First-principles data

DD-RSH-CAM gives the Pt<sub>Mg</sub> defect in MgZnSe<sub>2</sub> (P-4m2) (ordered alloy) (remark: spin-orbit coupling matters here, and is left out; less sure for a partly filled d or f shell) a (1+/0) charge transition level above the VBM of 1.14 eV, a (1+/0) charge transition level below the CBM of 2.61 eV, a (0/1−) charge transition level above the VBM of 2.35 eV, a (0/1−) charge transition level below the CBM of 1.40 eV, a (1−/2−) charge transition level above the VBM of 3.31 eV and a (1−/2−) charge transition level below the CBM of 0.44 eV.
r²SCAN+rVV10 predicts that Ge_2O≡Ge dangling bond near the Ge(001)/HfO<sub>2</sub> interface (0.4 Å into the Ge from interface 2, the lower (001) face of Ge against HfO2, total charge 0, reaction: Ge-H + H′2 → Ge-H′ + HH′) (remark: one path at one site in one model; an end point may not be fully relaxed; more than one step, with one saddle converged; not checked against measurements) has a transition state (TS) energy with the non-interacting neutral passivated defect and H<sub>2</sub> gas molecule as the reference of 1.04 eV.
PBEsol molecular dynamics gives one impact of a neutral 50 eV Ar atom on clean (100) surface of MgO (θ<sub>in</sub> = 0°, aimed 0.1 Å from the topmost atom, here O, along a line 0.09 Å from O in the top level and 0.10 Å from Mg 2.1 Å below the top level, surface at 0 K) (remark: not checked against measurements; one trajectory, not a mean) a number of slab bonds broken and not re-formed between the remaining atoms after relaxation of 10 and a number of bonds created between the surviving slab atoms after relaxation of 10.
hybrid DFT (HSE06) gives Bi on Si's site next to Te on Si's site in diamond cubic Si (Fd-3m) (charge 0, spin 1/2, about C3v symmetry, nucleus: Te with 3 Si at 2.57 to 2.58 Å and 1 Bi at 3.21 Å, part of the defect, 2.57 Å from the atom with the most spin) (remark: probably depends on the cell's size; the isotropic part lacks core polarization; in a test radical the isotropic part was over 25% off the all-electron value) a ¹²⁵Te isotropic hyperfine parameter a of -2006 MHz and an anisotropic ¹²⁵Te hyperfine constant b (A∥ = a + 2b) of -53.8 MHz.
rev-vdW-DF2//r²SCAN+rVV10 predicts that the ligand transfer F* + HI → I* + HF, which hands I to a top Sc atom (originally bonded to 5 F) on ScF<sub>3</sub>(100), fivefold site (cell area 1.62 nm²) (remark: not checked against measurements) has a reaction energy ΔE = E(separated products) − E(separated reactants) of 0.13 eV, an energy of the adsorbed products relative to the separated reactants, before desorption of -0.08 eV and a desorption energy (E<sub>des</sub>) of the gas-phase product of 0.22 eV.
G0W0@ωB97X-D3(BJ)//ωB97X-D3(BJ) predicts that gaseous ZnMe(dmp) (name: (3-dimethylaminopropyl)(methyl)zinc) (remark: not checked against measurements) has a binding energy of the occupied level numbered 14 from the HOMO, degenerate sets counted once of 16.0 eV, a binding energy of the occupied level numbered 15 from the HOMO, degenerate sets counted once of 16.7 eV, a binding energy of the occupied level numbered 16 from the HOMO, degenerate sets counted once of 16.8 eV, a binding energy of the occupied level numbered 17 from the HOMO, degenerate sets counted once of 18.8 eV, a binding energy of the occupied level numbered 18 from the HOMO, degenerate sets counted once of 20.3 eV and a binding energy of the occupied level numbered 19 from the HOMO, degenerate sets counted once of 21.0 eV.
DFT (r2SCAN) gives an O atom (bonded to 2 In and 2 Zn; 3.12 Å from the defect) at interstitial H (charge -1; as a hydroxyl; nearest metals In at 2.2 Å, Zn at 2.3 Å, Zn at 2.3 Å, Zn at 2.5 Å and Zn at 2.8 Å) in amorphous oxide of In and Zn in the atomic ratio 1:1 (remark: not checked against measurements; a learned potential made the glass; it may ionize in a larger cell; metals trap two of the electrons, and in HSE06 such forms are almost never as stable as charge +1; without the cell's charged background, about 0.2 eV higher per unit of positive charge; with the core hole its sign may differ) a ΔE<sub>B</sub>(O 1s, initial state) with respect to the pristine-film O average of -0.36 eV and an O 1s BE shift (initial state only, same atom, defective minus pristine) of 0.01 eV.
DFT (PBEsol) predicts that the C<sub>In</sub> defect in ZB indium phosphide (q = -1, C displaced from the lattice site after relaxation) (remark: rough, as its electronic state depends on the k-points; the force constants are rough) has a C self-force constant along the softest principal axis of 2.9 eV/Å², a middle eigenvalue of the on-site force-constant matrix of C of 20.5 eV/Å² and an on-site force constant of C along the stiffest direction of 20.5 eV/Å².